DFT results

## hexagonal SrIr3Ga2 (space group P6/mmm)
PBEsol results
Voigt–Reuss–Hill shear modulus: 79.76 GPa
VRH Young's modulus: 206.6 GPa
C11: 258.4 GPa
C12: 94.50 GPa
C13: 130.4 GPa
C33: 298.0 GPa

## TiMoPtAl5 (space group Pmm2)
PET-OMat-S (machine-learned potential) results
Voigt–Reuss–Hill shear modulus: 80.35 GPa
VRH Young's modulus: 200.7 GPa
Poisson's ratio ν_H in the Hill approximation: 0.249
polycrystalline longitudinal sound velocity: 6.131 km/s
transverse sound velocity v_t of the polycrystalline aggregate: 3.545 km/s
elastic Debye temperature θ_D: 471.1 K

## cubic Ta2WRu (space group F-43m)
PET-OMAD-S (machine-learned potential) results
Voigt–Reuss–Hill shear modulus: 102.7 GPa
VRH Young's modulus: 270.7 GPa
C11: 379.5 GPa
C12: 181.3 GPa
C44: 105.2 GPa
Poisson's ratio ν_H in the Hill approximation: 0.318

## rhombohedral RbLaSTe (space group R3m)
PET-MAD-S 1.6 (machine-learned potential) results
Voigt–Reuss–Hill shear modulus: 19.52 GPa
VRH Young's modulus: 48.65 GPa
C11: 63.67 GPa
C12: 18.79 GPa
C13: 19.01 GPa
C33: 48.66 GPa

## tetragonal Ir2InCd (space group P4/mmm)
MACE-MPA-0 (machine-learned potential) results
Voigt–Reuss–Hill shear modulus: 53.34 GPa
VRH Young's modulus: 144.7 GPa
C11: 201.3 GPa
C12: 151.4 GPa
C13: 155.6 GPa
C33: 182.4 GPa

## trigonal TiNb2Ta2N5 (space group P3m1)
PET-OMAD-S (machine-learned potential) results
Voigt–Reuss–Hill shear modulus: 184.7 GPa
VRH Young's modulus: 458.1 GPa
C11: 529.0 GPa
C12: 162.6 GPa
C13: 148.6 GPa
C33: 680.0 GPa

## monoclinic BiRhI6 (space group C2)
PET-MAD-S 1.6+D3(BJ) (machine-learned potential) results
Voigt–Reuss–Hill shear modulus: 7.20 GPa
VRH Young's modulus: 18.37 GPa
Poisson's ratio ν_H in the Hill approximation: 0.276

## Hg4SSeTe2 (space group P3m1)
Stillinger-Weber (force field) results
Voigt–Reuss–Hill shear modulus: 16.25 GPa
VRH Young's modulus: 43.87 GPa
C11: 70.04 GPa
C12: 38.82 GPa
C13: 35.86 GPa
C33: 77.35 GPa

## Ta2WNbC2 (space group Pm)
PET-OMat-S (machine-learned potential) results
Voigt–Reuss–Hill shear modulus: 112.8 GPa
VRH Young's modulus: 293.8 GPa
Poisson's ratio ν_H in the Hill approximation: 0.302
polycrystalline longitudinal sound velocity: 5.448 km/s
transverse sound velocity v_t of the polycrystalline aggregate: 2.901 km/s
elastic Debye temperature θ_D: 403.5 K

## monoclinic InGa3As2SbP (space group Pm)
PET-MAD-S 1.6 (machine-learned potential) results
Voigt–Reuss–Hill shear modulus: 34.14 GPa
VRH Young's modulus: 85.78 GPa
ω_max(Γ) of the simulation cell: 316.2 1/cm
energy of mixing ΔE_mix (reference states: InGa3As2Sb2 and InGa3As2P2, both in space group Amm2): 24.89 meV per atom
Poisson's ratio ν_H in the Hill approximation: 0.257
empirical Vickers hardness estimate: 5.154 GPa

## orthorhombic NiSb2 (space group Pnnm)
PET-OMAD-S (machine-learned potential) results
Voigt–Reuss–Hill shear modulus: 34.04 GPa
VRH Young's modulus: 90.88 GPa
Poisson's ratio ν_H in the Hill approximation: 0.335
polycrystalline longitudinal sound velocity: 4.116 km/s
transverse sound velocity v_t of the polycrystalline aggregate: 2.051 km/s
elastic Debye temperature θ_D: 249.7 K

## Sc2Al3N5 (space group Imm2)
MACE-MPA-0 (machine-learned potential) results
Voigt–Reuss–Hill shear modulus: 65.85 GPa
VRH Young's modulus: 174.3 GPa
Poisson's ratio ν_H in the Hill approximation: 0.323
polycrystalline longitudinal sound velocity: 8.754 km/s
transverse sound velocity v_t of the polycrystalline aggregate: 4.475 km/s
elastic Debye temperature θ_D: 649.0 K

## HfZrMn4 (space group F-43m)
PET-OMat-S (machine-learned potential) results
Voigt–Reuss–Hill shear modulus: 32.22 GPa
VRH Young's modulus: 89.85 GPa
C11: 197.0 GPa
C12: 114.3 GPa
C44: 27.26 GPa
Poisson's ratio ν_H in the Hill approximation: 0.394

## tetragonal In4GaAs4Sb (space group I-4m2)
PBEsol results
Voigt–Reuss–Hill shear modulus: 26.12 GPa
VRH Young's modulus: 67.53 GPa
C11: 93.46 GPa
C12: 26.96 GPa
C13: 42.63 GPa
C33: 77.15 GPa

## Hf4ZnP (space group I422)
SevenNet-0 (machine-learned potential) results
Voigt–Reuss–Hill shear modulus: 43.84 GPa
VRH Young's modulus: 119.3 GPa
C11: 198.4 GPa
C12: 110.0 GPa
C13: 121.7 GPa
C33: 178.2 GPa

## tetragonal NaLiCdSnTe4 (space group I-4)
PET-MAD-S 1.6+D3(BJ) (machine-learned potential) results
Voigt–Reuss–Hill shear modulus: 7.42 GPa
VRH Young's modulus: 20.26 GPa
C11: 35.53 GPa
C12: 21.94 GPa
C13: 22.73 GPa
C33: 25.34 GPa